Simulation summary

zinc-blende gallium monoarsenide (space group No. 216), substitutional Be on the Ga site paired with substitutional O on the As site, charge -1, spin 1/2, about Cs symmetry, nucleus: Be with 1 O at 1.62 Å and 3 As at 2.32 to 2.47 Å, part of the defect, 3.75 Å from the atom with the most spin | r2SCAN on HSE06 geometries (remark: this charge is never the stable one) | ⁹Be Fermi contact parameter 0.07 MHz | dipolar hyperfine coupling constant T of ⁹Be (A∥ = a_iso + 2T) -0.24 MHz | quadrupole interaction constant eQV_zz/h for ⁹Be -0.92 MHz | spin-up minus spin-down electron count in the atom's Voronoi cell 0.009 electrons
free-standing Hf₀.₅Zr₀.₅O₂ slab (parent phase: tetragonal P42/nmc, orientation: (100), cation layers: 8), Miller indices referred to a 3.6 × 3.6 × 5.2 Å cell, alternating Hf and Zr planes, 3 HCl adsorbed per 37 Å² cell on each surface | r2SCAN+rVV10 (remark: not checked against measurements) | bulk-referenced out-of-plane strain between cation planes 1 and 2 (labeled from the surface, two-face average) -11.4 % | bulk-referenced out-of-plane strain between cation planes 2 and 3 (labeled from the surface, two-face average) 7.0 % | bulk-referenced out-of-plane strain between cation planes 3 and 4 (labeled from the surface, two-face average) -2.0 % | bulk-referenced out-of-plane strain between cation planes 4 and 5 (labeled from the surface, two-face average) 1.3 %
polar orthorhombic (Pca21) Hf0.5Zr0.5O2 with Mg on 6.25% of the cation sites and compensating vacancies on 3.12% of the O sites, (111) film at 0% biaxial strain, one quasi-random Hf15Zr15Mg2O62 cell, uniform polarization reversal with the polar and spacer layers swapping roles | HSE06 on r2SCAN+rVV10 geometries | calculated VBM–CBM gap (at the transition state) 5.43 eV
dissociation of adsorbed SiH₃F into adsorbed SiH₂F and H on the Co/Si-terminated CoSi₂(110) surface | harmonic transition-state theory on RPBE//rev-vdW-DF2 (remark: it probably has a faster way to split; a reactant or product has no intact minimum) | log10 k_b (s⁻¹ per site, unit coverages) at 300 °C 2.9
cubic zinc monoselenide, substitutional Cl on the Se site paired with substitutional N on the Se site, lowest formation energy configuration for each q | DD-r2SCAN (remark: not checked against measurements) | lowest eigenvalue of the elastic dipole tensor in charge state 0 (positive for lattice expansion) -11.5 eV | middle principal value of the elastic dipole tensor P_ij at q = 0 (positive = expands the crystal) -11.2 eV | largest principal value of the elastic dipole tensor in charge state 0 (positive for lattice expansion) -7.9 eV
α-quartz SiO₂(0001) with 9.7 geminal silanols per nm² after 9.7 OH per nm² were exchanged for F, one impact of a neutral 50 eV Ar atom, straight down the normal, aimed 1.19 Å off the F atom sitting 1.3 Å above the top and 1.39 Å off the Si atom at the top, slab at 0 K, depth measured downward from the host's highest atom, negative above | r2SCAN molecular dynamics (remark: one trajectory, not a mean) | projectile kinetic energy at 0.8 fs 50.01 eV | projectile kinetic energy at 5 fs 49.88 eV | projectile kinetic energy at 9.2 fs 48.74 eV | projectile kinetic energy at 13.5 fs 43.26 eV | projectile kinetic energy at 18.2 fs 36.25 eV | projectile kinetic energy at 23.2 fs 34.76 eV
Y-O bond breaking by H₃PO₄(aq) in Y₂O₃ modeled as an YF₂(H₂O)-OY(OH)₂(H₂O) cluster, 3 additional explicit H₂O, etchant at 1 mol L⁻¹, path starting with binding of the new group at the metal center | PBE0-D3(BJ)/SMD//B3LYP-D4 (remark: this method missed its lab check; the change with temperature is unreliable; rough, as its top isn't a saddle; the metal has fewer neighbors than in many solids, so may react far more easily than its film; the metal may hold too few waters; ωB97M-V's barriers on metals are below measured ones; forms with a further bridge, which can be much lower, were left out) | log10(k_Eyring/s⁻¹) per bond at 80 °C with 1 mol/L etchant 8.1 | log10(k_Eyring/s⁻¹) per bond at 160 °C with 1 mol/L etchant 8.8
dissociation of adsorbed (CH₃)₂NNH₂ into adsorbed N(CH₃)₂ and NH₂ on Ru(0001) with 1.3 ethylbenzene (PhEt) molecules per nm² already adsorbed, 1.59 nm² cell, PhEt: ethylbenzene | harmonic transition-state theory on RPBE//rev-vdW-DF2 (remark: may be too fast, as any rise to the separated fragments isn't counted) | log10 k_fwd (s⁻¹) at 200 °C 8.6 | log10 k_fwd (s⁻¹) at 300 °C 9.5 | log10 k_fwd (s⁻¹) at 400 °C 10.1
amorphous HfO2 with 6.7 OH per nm², N atom (in C9H17N2Zr; bonded to 2 C and Zr) of the adsorbed product of the step O-H* + ZrCp(NMe2)3 → O-Zr(C5H5)(NMe2)2* + HNMe2, coverage 0.84 per nm² | r2SCAN on r2SCAN+rVV10 geometries (remark: one small patch, and a learned potential made the glass; the product may have lower forms) | N Bader charge (ground state) -1.27 e | N Bader charge (core-hole state, incl. hole charge) -1.20 e | adsorbate's uptake of Bader electrons in response to core ionisation (overstates the charge transfer) 0.18
bare β-Si3N4(0001), Cl atom (bonded to Ta, and to Si of the surface; Cl-Ta 2.45 Å, Cl-surface Si 2.24 Å; one of 2 alike) of intact adsorbed TaCl5, coverage 0.67 per nm² | HSE06 ΔSCF on r2SCAN+rVV10 geometries (remark: not checked against measurements; the surface is metastable, as it has a lower form; partly dissociated, with a bond stretched by over 18%) | core-level Cl 2p3/2 binding-energy shift relative to Cl bonded to Ta in gaseous TaCl₅, a mean over 5 such atoms 0.10 eV
CuPd (space group No. 221), stretched along [100], otherwise unconstrained | DFT (r2SCAN) | lateral strain ε_lat parallel to [010] at 1% axial extension -0.4 % | lateral strain ε_lat parallel to [010] at 2.5% axial extension -1.1 %
Si₃N₄/GaN system (polar GaN orientations), N atom (bonded to 2 Si at 1.73 Å and 1 Ga at 1.94 Å; 2.6 Å from the defect's centre; 1.2 Å into the amorphous Si3N4 from the interface at the Ga face (0001) of GaN) at an N vacancy (charge 0; spin moment 1 μB; 3.4 Å into the amorphous Si3N4 from the interface at the Ga face (0001) of GaN) in a stack | HSE06 ΔSCF (remark: atoms' shifts narrowly missed their lab check; one small model of the interface; the mean of any spin-split line) | N 1s binding energy shift with respect to the same atom without the defect 0.17 eV
the aqueous cleavage of the B-N bond of B(OH)2-NHBH2 (a cluster model of boron nitride) by water, 3 further explicit waters, in pure water, associative path | PBE0-D3(BJ)/SMD//B3LYP-D4 (remark: this method missed its lab check; a structure keeps a stray imaginary mode) | free-energy difference at 25 °C (first intermediate, an adduct, minus separated reactants) 42.5 kJ mol⁻¹
the reaction HCOOH* → COOH* + H* on Mo(110) precovered with 5.3 I per nm², 1.12 nm² cell | r2SCAN+rVV10//rev-vdW-DF2 (remark: not checked against measurements) | reaction energy with each species adsorbed separately -0.56 eV
β-Ga2O3 (space group C2/m), Be on Ga's site next to In on Ga's site, charge 0, spin 1/2, on the Ga site with 4 O at a mean 1.84 Å and the Ga site with 6 O at a mean 2.00 Å, about C1 symmetry, nucleus: O with 3 Ga at 1.83 to 1.95 Å, 2.96 Å from the atom with the most spin | r2SCAN on HSE06 geometries (remark: in a test radical the isotropic part was over 25% off the all-electron value) | Fermi contact hyperfine coupling a_iso of ¹⁷O -5.03 MHz | anisotropic ¹⁷O hyperfine coupling constant b (A∥ = a + 2b) -4.95 MHz
reaction I2* → 2 I* on Si-terminated MnP-type RhSi(011) (axes b < a < c) precovered with 8.8 Cl per nm², A = 1.58 nm² | optB88-vdW//rev-vdW-DF2 (remark: the same calculation in rev-vdW-DF2 missed its lab check on clean surfaces' barriers; the saddle has no imaginary mode on a rigid slab) | activation barrier relative to the adsorbed reactant 0.60 eV | reverse activation barrier from the separately adsorbed products 1.76 eV
ZnSnO₃ glass, reaction Sn-O + NH3 → Sn-NH2 + H-O of one molecule with one Sn-O bond, for a representative 2.04 Å bond between the Sn under attack (bound to 6 O) and the leaving-group O (bound to 2 Sn and 1 Zn, at 127° and 128° to the bond) | rev-vdW-DF2 on r2SCAN+rVV10 geometries (remark: the same calculation in r2SCAN+rVV10 missed its lab check on reaction energies; a learned potential made the glass; other bonds change too; the search is unsure in glasses with a metal; includes a lasting rearrangement of the glass) | reaction energy ΔE referenced to the isolated molecule and the bare glass, negative if favorable 1.29 eV
(0001)-oriented α-Al₂O₃ with a hydroxylated surface (15.3 bridging OH sites/nm²), band of the O-H stretch of hydrogen-bonded OH bonded to two Al (one mode per cell) at the reacting site before the step O-H* + MoF6 → O-MoF5* + HF, simulation cell of 1.4 nm² | DFT (PBEsol) (remark: not checked against measurements) | per-cell infrared absorption intensity for light polarized normal to the surface 0.2 km/mol
model 2 of the amorphous SiO₂/amorphous InGaZnO₄ heterostructure, O atom (bonded to 2 Ga at 1.88 to 1.94 Å and 1 Zn at 1.93 Å; 2.9 Å from the defect's centre; 3.5 Å into the amorphous InGaZnO4 from the interface) at an O vacancy with added 2 Cl (charge 0; 1.9 Å into the amorphous InGaZnO4 from the interface) in a stack | r2SCAN ΔSCF on HSE06 geometries (remark: atoms' shifts narrowly missed their lab check; one small model of the interface; includes a wider rearrangement of the stack) | O 1s binding energy shift with respect to the same atom without the defect -0.37 eV
cleavage of Si₃H₈* into SiH₃SiH₂SiH₂* + H* on a NiSi₂(111) slab terminated by Si and pre-covered by 1.7 PF₃ per nm², A = 1.15 nm² | optB88-vdW//rev-vdW-DF2 (remark: the same calculation in rev-vdW-DF2 missed its lab check on clean surfaces' barriers; only an estimate, as no saddle converged; it binds differently on the clean surface) | transition-state destabilization relative to the clean surface, both energies referenced to the gas (positive = less stable) -0.13 eV
TiAlN₂ (space group No. 141), interstitial Br diffusion, Br on the N site with that atom kicked out in the ground state, along the fastest diffusion direction, in the (001) plane | r2SCAN+rVV10 + harmonic transition-state theory on rescaled r2SCAN geometries and vibrations (remark: not checked against measurements; the small cell strains the interstitial, raising its energy; the small cell strains the saddle, raising its energy; one saddle of the network is mostly a move of host atoms, with an assumed prefactor; a lower path may have been missed; most of the impurity would be trapped at vacancies, so a measured diffusivity would be lower) | log₁₀[D(100 °C)/(m² s⁻¹)] -63.5 | log₁₀[D(400 °C)/(m² s⁻¹)] -38.6 | log₁₀[D(800 °C)/(m² s⁻¹)] -27.0 | diffusion activation energy Q (from the slope of the Arrhenius plot at 400 °C) 4.14 eV | base-10 logarithm of the Arrhenius prefactor for diffusion in m²/s at 400 °C -7.6
a shorted capacitor of polar (Pca21) Hf0.5Zr0.5O2 (111) between Rh(111) electrodes, 6 cation planes thick, ordered alloy, fcc Rh strained to fit the film, abrupt single-domain model, polarization counted from cubic fluorite, with 1/2 O removed and 1/2 F added for each outermost cation at its top interface, at the bottom electrode | RPBE on r2SCAN+rVV10 geometries (remark: the same calculation in r2SCAN+rVV10 missed its lab check; includes any change in the interface's bonding) | change in electron barrier height on polarisation reversal (pointing away from the electrode minus towards it) -0.13 eV
rhombohedral perovskite lanthanum aluminium oxide, substitutional Si on the Al site paired with a missing Al atom, lowest formation energy configuration for each q | hybrid DFT (HSE06) (remark: rough, as the host's stress is far from linear; not checked against measurements) | change in charged-state formation energy at E_F = VBM, q = -2, hydrostatic ΔV/V = -1.5% 65 meV | change in charged-state formation energy at E_F = VBM, q = -2, hydrostatic ΔV/V = +1.5% -80 meV | E_form(ε_biax = +2%) − E_form(ε_biax = 0), (001) plane, q = -2, E_F = E_V -414 meV | ΔE_form (-1% strain, uniaxial stress ∥ [100], q = -2, E_F at VBM, most stable orientation) -157 meV | ΔE_form (+1% strain, uniaxial stress ∥ [100], q = -2, E_F at VBM, most stable orientation) -92 meV
RuSi (ruthenium monosilicide) (space group No. 221), pulled along [111] under a steady isostatic pressure of 8 GPa, otherwise free to deform, stress and strain zeroed after pressurization | DFT (r2SCAN) | ρv² of the slowest elastic wave at 5% elongation 92.6 GPa | ρv² of the slowest elastic wave at 7.5% elongation 83.6 GPa